Q: What does r2SCAN give for orthorhombic Li2SnTeO6 [Pnn2]?
A: The r.m.s. amplitude of vibration of tellurium parallel to the a axis at 298 K is 0.064 angstrom, the rms displacement of Te along the b axis at 298 K is 0.053 angstrom, the u_rms of Te along c at 298 K is 0.055 angstrom, the r.m.s. amplitude of vibration of oxygen parallel to the a axis at 298 K is 0.086 angstrom, the rms displacement of O along the b axis at 298 K is 0.075 angstrom and the u_rms of O along c at 298 K is 0.083 angstrom.

Task: estimate the HSE06+SOC result for electrons in half-Heusler LiZnAs [F-43m].
Answer: maximum power factor divided by relaxation time at 300 K 8.4 ×10¹⁰ W/(m K² s), maximum power factor divided by relaxation time at 600 K 24 ×10¹⁰ W/(m K² s) and maximum power factor divided by relaxation time at 900 K 45 ×10¹⁰ W/(m K² s)

Task: estimate the r2SCAN result for tetragonal Nb4Co5As5 (niobium cobalt arsenide) [I-4].
Answer: maximum longitudinal piezoelectric stress coefficient 0.27 C/m², largest longitudinal piezoelectric modulus d 1.5 pC/N, highest shear-mode piezoelectric charge coefficient 2.6 pC/N, hydrostatic piezoelectric strain coefficient (magnitude) 0.0 pC/N, maximum longitudinal piezoelectric voltage coefficient 6.0 mV m/N and maximum k_t² 0.1 %

Q: What does r2SCAN give for monoclinic dialuminum trisulfide (Al2S3) [Cc]?
A: The mean force-constant self-term for Al is 207 N/m and the mean force-constant self-term for S is 163 N/m.

Task: estimate the r2SCAN+SOC result for rhombohedral BiSb3Te6 [R-3m] (remark: The undoped crystal's own electrons and holes change the coefficient by 10 μV/K or more up to 10¹⁸ per cm³ at 300 K, up to 10¹⁹ at 600 K and up to 10²⁰ at 900 K, and the second set's often at heavier doping and lower temperature too. Those values hang on the gap, and on giving electrons and holes the same relaxation time. r2SCAN usually makes a gap too narrow. HSE06 gives these bands a gap of 0.14 eV).
Answer: Seebeck coefficient at zero doping and 300 K with 1/τ(E) ∝ DOS(E) -137 μV K⁻¹, Seebeck coefficient at zero doping and 600 K with 1/τ(E) ∝ DOS(E) -90 μV K⁻¹ and Seebeck coefficient at zero doping and 900 K with 1/τ(E) ∝ DOS(E) -78 μV K⁻¹

Task: estimate the r2SCAN result for rhombohedral strontium fluorotitanate (SrTiF6) [R-3].
Answer: low-frequency dielectric constant 6.3

Q: What does r2SCAN give for cubic Ga3AlN4 (gallium aluminum nitride) [P-43m] (temp. 300 K)?
A: The 50% thermal conductivity accumulation frequency is 107 cm-1 and the 90% thermal conductivity accumulation frequency is 174 cm-1.

Task: estimate the r2SCAN+U result for tetragonal BaVSi2O7 [I4/m] (remark: without LO-TO splitting).
Answer: highest optical phonon frequency at Γ 1120 cm-1

Q: What does r2SCAN give for 3R-LaCuO2?
A: The maximum polar-mode LO frequency ω_LO is 700 cm-1.

Q: What does r2SCAN and r2SCAN+rVV10 give for hexagonal LiBaP (lithium barium phosphide) [P63/mmc]?
A: The maximum polar-mode LO frequency ω_LO is 398 cm-1.

Task: estimate the HSE06+SOC result for rhombohedral SrAl2Sb2 (strontium aluminum antimonide) [R-3m].
Answer: intrinsic Seebeck coefficient along the a axis at 300 K -221 μV K⁻¹, intrinsic Seebeck coefficient along the a axis at 600 K -196 μV K⁻¹, intrinsic Seebeck coefficient along the a axis at 900 K -186 μV K⁻¹, intrinsic c-axis thermopower at 300 K 442 μV K⁻¹, intrinsic c-axis thermopower at 600 K 254 μV K⁻¹ and intrinsic c-axis thermopower at 900 K 199 μV K⁻¹

Task: estimate the r2SCAN result for CaMn2P2 [P-3m1] (at 600 K).
Answer: median free path of the heat carriers 31 nm, median group velocity of heat-carrying phonons 3.2 km s⁻¹ and median relaxation time of heat-carrying phonons 8.9 ps